{"formula": "4H-SiC", "case": "As substituting for Si complexed with B substituting for C (AsSi–BC), lowest-energy configuration for each charge state", "xc": "HSE06", "remark": "not checked against measurements", "ΔEf (q = +1, EF = E_VBM) at a hydrostatic volume change ΔV/V0 = -1.5% [meV]": 141, "ΔEf (q = +1, EF = E_VBM) at a hydrostatic volume change ΔV/V0 = +1.5% [meV]": -139, "change in defect formation energy at -2% biaxial strain in the (001) plane for charge state +1, with the Fermi level at the VBM [meV]": 342, "change in defect formation energy at +2% biaxial strain in the (001) plane for charge state +1, with the Fermi level at the VBM [meV]": -183, "ΔE_form (-1% strain, uniaxial stress ∥ [100], q = +1, EF at VBM, most stable orientation) [meV]": 59, "ΔE_form (+1% strain, uniaxial stress ∥ [100], q = +1, EF at VBM, most stable orientation) [meV]": -65}
{"formula": "monoclinic HfO2", "sg": "P21/c", "case": "Ti substituting for Hf complexed with Y substituting for Hf (TiHf–YHf), lowest-energy configuration for each charge state", "xc": "HSE06", "remark": "the pair may not be bound; the supercell may bias an open shell's anisotropy; not checked against measurements", "ΔEf (q = -3, EF = E_VBM) at a hydrostatic volume change ΔV/V0 = -1.5% [meV]": 252, "ΔEf (q = -3, EF = E_VBM) at a hydrostatic volume change ΔV/V0 = +1.5% [meV]": -212, "change in defect formation energy at -2% biaxial strain in the (001) plane for charge state -3, with the Fermi level at the VBM [meV]": 604, "change in defect formation energy at +2% biaxial strain in the (001) plane for charge state -3, with the Fermi level at the VBM [meV]": -528, "ΔEf (q = -3, EF = E_VBM) at -1% strain under uniaxial stress along [100] [meV]": 193, "ΔEf (q = -3, EF = E_VBM) at +1% strain under uniaxial stress along [100] [meV]": -194}